First-principles data

the gas-phase reaction HfF4(AsH3) → HfF4 + AsH3 / r2SCAN-D4//PBE0-D3(BJ) (remark: not checked against measurements) / bond dissociation enthalpy (BDE) at 298 K 29.0 kJ/mol
wurtzite AlN co-doped with Mg (25% of cation sites) and Ta (12.5% of cation sites), (0001) layer, +2% biaxial strain, one quasi-random Al30Mg12Ta6N48 structure, lowest polarization-inversion path found with no constraint on the path, 48 formula units / HSE06 on r2SCAN+rVV10 geometries (remark: not checked against measurements) / polarization reversal barrier 51.0 meV per formula unit
freestanding (101)-oriented tetragonal ZrO2 (P42/nmc) thin film with a thickness of 4 cation layers, pristine surface, indexed using lattice parameters 3.6, 3.6 and 5.2 Å / r2SCAN+rVV10 (remark: not checked against measurements) / average nearest-neighbour bond length in cation plane 1 counted inwards from the surface (mean of upper and lower faces) 2.161 angstrom / average nearest-neighbour bond length in cation plane 2 counted inwards from the surface (mean of upper and lower faces) 2.165 angstrom
Mg-doped tetragonal (P42/nmc) Hf0.5Zr0.5O2 with Mg on 3.12% of cation sites and compensating vacancies on 1.56% of O sites, -3% biaxial strain relative to the polar phase's (001) plane, lowest-energy orientation for this phase, one Zr16Hf15MgO63 SQS cell / HSE06 on r2SCAN+rVV10 geometries (remark: not checked against measurements) / calculated electronic band gap (counting any defect levels) 5.65 eV
gas-phase dissociation Si(CH2SiMe3)(OMe)3⁺ (in loosely held pieces) → Si(OMe)3⁺ + CH2SiMe3 / ωB97M-V//ωB97X-D3(BJ) (remark: not checked against measurements) / dissociation energy (T = 0 K) 2.00 eV
the gas-phase dissociative electron attachment e⁻ + FeCpMe(CO) → FeMe(CO)⁻ + Cp / r2SCAN-D4//ωB97X-D3(BJ) (remark: not checked against measurements) / thermochemical onset at 0 K 2.22 eV
gas-phase dissociation GeMe → Ge + CH3 / r2SCAN-D4//ωB97X-D3(BJ) (remark: not checked against measurements; an atom's spin-orbit lowering may be too small) / dissociation energy at 0 K 2.50 eV
third transition state in the aqueous cleavage of the Sn-O bond of Sn(OH)3-OSn(OH)3 (a cluster model of SnO2) by F⁻, 4 further explicit waters, etchant at 1 mol/L, a path on which the metal first binds the new group; at this point: Sn-O breaks / B3LYP-D4/C-PCM / r(Sn–O_leaving) 3.442 angstrom / imaginary frequency magnitude 35 1/cm
SF4 on O-precovered Ru(0001) (quarter monolayer, hcp hollows, 2×2 periodicity), coverage 0.99 per nm², reacted: split into SF3 (on Ru) and F (on Ru), 1 S-F bond opened / vdW-DF2 (remark: not checked against measurements; other products may be lower) / adsorption energy of the reacted state relative to the gas-phase molecule (negative if exothermic) -1.05 eV
ferroelectric LiTaO3 (R3c), Sb on Ta's site / DD-RSH-CAM / nearest-neighbour distance dNN of Sb (neighbour: O), charge -2 2.15 angstrom / off-center displacement of Sb (charge state -2) 0.03 angstrom
an isolated pair of neutral W and Pt atoms, lowest electronic state found, relative to the separate atoms / scalar-relativistic LDA (remark: not checked against measurements; lacks spin-orbit coupling, which matters here) / energy relative to the separated atoms at R = 1.8 Å -1.424 eV / energy relative to the separated atoms at R = 2 Å -4.875 eV / energy relative to the separated atoms at R = 2.2 Å -5.651 eV
wet-etch step in which H3PO4 in water breaks the Ge-O bond of the GeO2 cluster model GeF3-OGe(OH)3, 3 added explicit waters, c(etchant) = 1 mol/L, along the associative path / LC-ωPBE-D3(BJ)/SMD//B3LYP-D4 (remark: this method missed its lab check) / Gibbs free energy of the fourth transition state (Ge-O bond cleavage) relative to the separated reactants at 25 °C -5.1 kJ/mol / product-complex free energy at 25 °C, referenced to the free reactants -49.3 kJ/mol
polar orthorhombic (Pca21) Hf0.5Zr0.5O2 with Ti on 12.5% of the cation sites, (001) film at 0% biaxial strain, one quasi-random Hf14Zr14Ti4O64 cell, single domain, axis 1 the long one and 3 along the polarization as counted from fluorite / r2SCAN+rVV10 (remark: not checked against measurements) / piezoelectric coefficient e33 -2.24 C m⁻² / piezoelectric coefficient e31 -3.50 C m⁻² / piezoelectric coefficient e32 -2.57 C m⁻² / piezoelectric coefficient e15 -0.52 C m⁻² / piezoelectric coefficient e24 0.68 C m⁻²
ordered Hf0.5Zr0.5O2 (Pc), Pt(Hf) defect, net spin moment: 1 μB for charge -1, 0 μB for charge -2, metastable defect configuration for charge -1 / r2SCAN + one-dimensional multiphonon theory with HSE06 coupling (remark: such values missed their lab check badly, and real capture can be far faster) / electron capture cross-section σn at 300 K via direct multiphonon emission, defect charge q = -1 before capture 1.1e-23 cm²
loss of one H atom from adsorbed CH3O to the Ni/Si-terminated NiSi(111) surface, leaving HCHO* and H* / r2SCAN+rVV10//rev-vdW-DF2 (remark: not checked against measurements) / ΔE_rxn (species adsorbed separately) -0.22 eV
α-cristobalite SiO2(101) with 4.9 single silanols per nm², reaction Zn-O-H* + Hf(NMe2)4 → Zn-O-Hf(NMe2)3* + HNMe2 (next cycle's ligand exchange; following O-H* + ZnMe2 → O-ZnMe* + CH4 and then O-ZnMe* + H2O → O-Zn(OH)* + CH4; the grafted Zn is bonded to one O and one OH of the surface), 1.63 nm² cell / ωB97M-V//r2SCAN+rVV10 (remark: not checked against measurements) / precursor-state adsorption energy before reaction (negative = bound) -2.14 eV / net reaction energy including product desorption, from separated reactants to separated products -1.49 eV / E_rxn with the gaseous product still adsorbed, relative to the separated reactants -2.85 eV / energy of desorption of the gaseous product 1.36 eV
BaTl2 (P6_3/mmc), DFT-r2SCAN optimised crystal structure / r2SCAN with spin–orbit coupling / ballistic conductance per unit area across the (0001) plane 0.0388 ×10¹⁵ S/m² / ballistic conductance per unit area across the (10-10) plane 0.0531 ×10¹⁵ S/m² / ballistic conductance per unit area across the (11-20) plane 0.0528 ×10¹⁵ S/m² / ballistic conductance per unit area across the (10-11) plane 0.0526 ×10¹⁵ S/m²
Hf0.5Zr0.5O2 (polar orthorhombic Pca2₁) doped with Mg on 6.25% of the cation sublattice and charge-balanced by vacancies on 3.12% of O sites, (001) film, biaxial strain ε = -2%, one quasi-random cation arrangement in a Hf15Zr15Mg2O62 cell / r2SCAN+rVV10 / effective coordination number (ECN) of Mg 5.2 / mean bond length around Mg 2.058 angstrom / effective coordination number (ECN) of Hf 6.7 / mean bond length around Hf 2.109 angstrom / effective coordination number (ECN) of Zr 6.6 / mean bond length around Zr 2.128 angstrom
Co at the Σ3 (112)[1-10] symmetric tilt grain boundary in fcc Cu, one solute atom per 0.63 nm² / RPBE (remark: only its sign in r2SCAN was checked against measurements) / free-surface minus interface segregation energy per solute atom (Rice-Wang, negative = embrittling), with the most stable site on either fracture surface 0.00 eV
bare W(110), reaction MoO2Cl2 → MoO2Cl* + Cl* at a full inhibitor layer of acetic acid (bound by AcOH → C2H3O2* + ½ H2; 7.4 per nm²), less one molecule per cell,, 1.48 nm² cell, gas at 10 Pa / transition-state theory on rev-vdW-DF2//r2SCAN+rVV10 (remark: not checked against measurements; an unconfirmed saddle; the inhibitors move aside, over an unknown barrier; with estimated vibrations) / log10 k_fwd (k_fwd in s⁻¹, adsorbed reactant) at 400 °C 1.2
Si(100)-(2×1) with coadsorbed OH and H (one pair per dimer, all OH along one edge of the dimer row), band of the N-C stretch of CH3 bonded to N (mixed with the N-C stretch of CH2 bonded to C and N; skeletal bend at Hf bonded to three N and O; the higher in wavenumber of 2 such; 2 modes per cell) at the reacting site after the step O-H* + Hf(NEtMe)4 → O-Hf(NEtMe)3* + HNEtMe, in-plane cell area of 1.2 nm² / r2SCAN+rVV10 (remark: the product may have lower forms) / intensity-weighted mean harmonic frequency 1162 1/cm
amorphous oxide with a metal composition of In:Ga:Zn = 5:1:6, Zn atom (neighbours O at 2.02, 2.06, 2.06, 2.11 and 2.12 Å; nearest metal Zn at 2.81 Å), sample 3, generated by quenching, no defect introduced / r2SCAN ΔSCF (remark: not checked against measurements; a learned potential made the glass) / EB(Zn 2p) − ⟨EB(Zn 2p, defect-free film)⟩ -0.14 eV
gaseous AlMe(OH2), name: aqua(methyl)aluminium / binary-encounter-Bethe (BEB) theory on Hartree-Fock orbitals with an ωB97M-V threshold (remark: not checked against measurements) / total electron-impact ionization cross section at the peak 9.79 Å² / electron energy at the ionization cross section maximum 58 eV
gaseous Ru(CO)3(PMe3), name: tricarbonyl(trimethylphosphine)ruthenium / PBE0-D3(BJ)//ωB97X-D3(BJ) (remark: not checked against measurements) / IE_v 7.38 eV / AIE 6.50 eV / vertical EA 0.73 eV / adiabatic electron affinity EA_ad 1.23 eV / E(neutral) − E(anion) at the anion's equilibrium geometry 1.99 eV
Ir(111) with one fcc-bound O atom per four top-layer Ir atoms (2×2 periodicity), surface Ir atom (bonded to 9 Ir, and to O and C of the adsorbate; 1.3 Å below the adsorbate-free surface's top heavy atom) beside reacted CoCp(CO)2 (split into C6H5CoO (on Ir) and CO (on Ir)), surface coverage 0.98 nm⁻² / RPBE ΔSCF on r2SCAN+rVV10 geometries (remark: its lab check passed, but had no case like this; other products may be lower) / Ir 4f7/2 BE (vs. EF, one-point calibration to experiment) 60.47 eV / Ir 4f7/2 core-level shift with respect to the substrate line -0.33 eV
electron-impact cracking of CH2FCHF gas to C2H3F⁺ + F + 2e⁻, parent molecule: 1,2-difluoroethyl radical / ωB97M-V//ωB97X-D3(BJ) (remark: not checked against measurements) / thermochemical onset at 0 K 12.06 eV
Cu–Ir pair (neutral atoms, isolated), classical trajectories on the repulsive branch of the lowest potential curve found, at the stated c.m. energy / scalar-relativistic MP2 (remark: not checked against measurements) / transport cross-section σtr at E = 100 eV 4.24 Å²
AlH2(acac) adsorbed on Al-terminated RuAl(100), acac: acetylacetonate / r2SCAN+rVV10//rev-vdW-DF2 (remark: the same calculation in rev-vdW-DF2 missed its lab check on binding energies) / harmonic-oscillator adsorption free energy at 10 Pa, 200 °C -1.47 eV / harmonic-oscillator adsorption free energy at 10 Pa, 300 °C -1.13 eV / harmonic-oscillator adsorption free energy at 10 Pa, 400 °C -0.80 eV
reactant complex of the gas-phase oxidative addition Ru(dmbd)(CO)2 + HI → RuH(dmbd)I(CO)2, singlet; dmbd: 2,3-dimethylbutadiene / PBE0-D3(BJ)//ωB97X-D3(BJ) (remark: not checked against measurements) / enthalpy relative to the separated reactants at 298 K -68.8 kJ/mol
the reaction cyclo[CH(SiCl)CHCHCHCH]* → (Cp)* + SiCl* on Si-terminated ZrSi2(021) (axes c < a < b) / r2SCAN+rVV10//rev-vdW-DF2 (remark: the same calculation in rev-vdW-DF2 missed its lab check) / energy barrier for the surface reaction from the adsorbed initial state 0.38 eV
an isolated pair of neutral Ti and Cd atoms, lowest electronic state found, spin-unrestricted / scalar-relativistic r2SCAN / N↑ − N↓ at 0.7 Å separation 4 / N↑ − N↓ at 0.8 Å separation 4 / N↑ − N↓ at 0.9 Å separation 4 / N↑ − N↓ at 1 Å separation 4 / N↑ − N↓ at 1.1 Å separation 4 / N↑ − N↓ at 1.2 Å separation 4
clean Ge0.875Sn0.125(001)-(2×1) surface, pseudomorphically strained to Ge (−1.9% strain), reaction BH3(g) → BH2* + H* (dissociative adsorption) at the two atoms of one dimer (bare Ge and bare Ge), A = 2.56 nm² per surface cell / r2SCAN+rVV10 (remark: one random arrangement of the alloy) / ΔE_ZPE of the intrinsic activation barrier (adsorbed state → TS) -0.05 eV / ΔE_ZPE of the TS with respect to the separated reactants 0.03 eV / change in the pre-reaction adsorption energy on including ZPE 0.09 eV